DFT results

[RPBE ΔSCF on r²SCAN+rVV10 geometries] pristine Ir(111), surface Ir atom (bonded to 9 Ir, and to Co of the adsorbate; level with the adsorbate-free surface's top heavy atom) beside intact adsorbed CoCp(CO)2, coverage 0.98 per nm² (remark: its lab check passed, but had no case like this; partly dissociated, with a bond stretched by over 18%; at best metastable, as a reacted form is lower): Ir 4f7/2 core-electron binding energy (CEBE) from E_F on a scale anchored to one measured line = 60.37 eV, Ir 4f7/2 chemical shift referenced to the substrate's own Ir 4f7/2 line = -0.44 eV